Simulation summary

Formula	Space group	Case	Theory	Remark	Result
monoclinic Fe<sub>8</sub>Zn<sub>3</sub>CaO<sub>16</sub>	C2	-	r²SCAN+U	-	stabilisation of the most favourable collinear or non-collinear magnetic structure with respect to FM 79 meV per magnetic atom
BeIn2GeSb4	I-4	-	DFT (r2SCAN)	-	magnetic moment 0.00 μ_B/atom
tetragonal Sn<sub>2</sub>ZnAgTa<sub>2</sub>TiGe	I4	-	DFT (r2SCAN)	the magnetic order is undecided	magnetic moment 0.01 μ_B/atom
rhombohedral LaCa<sub>3</sub>As<sub>3</sub>	R3c	-	r²SCAN+rVV10	the crystal is unstable	energy required to release solid arsenic 3.20 eV per As atom
TaSmON<sub>2</sub> perovskite	-	-	r²SCAN+rVV10	-	ΔH<sub>f</sub> -2.25 eV/atom
monoclinic RuFe<sub>3</sub>Ba<sub>2</sub>Ge<sub>4</sub>	C2	(22-1) facet	DFT (r2SCAN)	-	surface formation energy 0.79 J/m^2
CaAuInO4	C2/c	-	DFT (r2SCAN)	-	crystallographic density D<sub>x</sub> 6.47 g cm⁻³; E<sub>coh</sub> 4.31 eV/atom
monoclinic MnReGe<sub>2</sub>	P2<sub>1</sub>	-	DFT (r2SCAN)	-	ΔH<sub>f</sub> -0.02 eV/atom
monoclinic Fe<sub>3</sub>O<sub>5</sub>B	P2/m	-	r²SCAN+U	-	shear modulus of elasticity 62 GPa; Young's modulus (Y) 167 GPa
CoNbN2	P63mc	-	DFT (r2SCAN)	-	magnetic moment 0.00 μ_B/atom
orthorhombic AlMnSi	Pnma	-	DFT (r2SCAN)	-	volume per atom 11.8 Å³/atom
tetragonal SnSc<sub>2</sub>O<sub>2</sub>	I4/mmm	-	DFT (r2SCAN)	-	ΔH<sub>f</sub> -2.68 eV/atom
trigonal In<sub>3</sub>N	P3m1	-	DFT (r2SCAN)	-	volume per atom 21.4 Å³/atom
cubic Cr<sub>3</sub>SrO<sub>4</sub>	Pm-3n	-	r²SCAN+U	-	incompressibility 152 GPa
trigonal ZrInCuTe<sub>4</sub>	P3m1	-	r²SCAN+rVV10	-	ΔH<sub>f</sub> -0.60 eV/atom
monoclinic WTiN<sub>3</sub>	Cm	-	DFT (r2SCAN)	-	ΔH<sub>f</sub> -1.03 eV/atom
tetragonal ZnSrTe<sub>2</sub>	P4<sub>2</sub>/mmc	-	DFT (r2SCAN)	-	ΔH<sub>f</sub> -1.12 eV/atom
monoclinic Pd<sub>3</sub>Ru<sub>2</sub>Sb<sub>5</sub>	P2<sub>1</sub>/m	-	r²SCAN+rVV10	-	volume per atom 19.3 Å³/atom
cubic Pt<sub>8</sub>Ni<sub>8</sub>Sc<sub>6</sub>Si<sub>7</sub>	Fm-3m	-	DFT (r2SCAN)	-	volume per atom 14.1 Å³/atom
TaMn2B4	Immm	(110) surface	DFT (r2SCAN)	-	surface formation energy 2.54 J/m^2
rhombohedral Mn<sub>7</sub>V<sub>2</sub>Nb<sub>3</sub>	R3m	(10-14) facet	DFT (r2SCAN)	-	surface formation energy 2.43 J/m^2
BaSiBi	Cmcm	-	DFT (r2SCAN)	-	volume per atom 33.6 Å³/atom
trigonal SnCuW<sub>2</sub>	P3m1	-	DFT (r2SCAN)	-	magnetic moment 0.00 μ_B/atom
orthorhombic AlSbO<sub>3</sub>S	Cmcm	-	r²SCAN+rVV10	-	volume per atom 15.6 Å³/atom